Compound	Case	Theory	ρ(300 K) [μΩ cm]	experiment
D022 TiAl3	-0.75% biaxial strain in the (001) plane	PBEsol	9.2	TiAl3 (I4/mmm): resistivity = 20 μΩ cm (film, approximate value)
hexagonal close-packed Ag	+3% uniaxial strain along [1-100], other dimensions held	PBEsol	2.2	unstrained Ag (Fm-3m): resistivity = 1.59 μΩ cm (DC)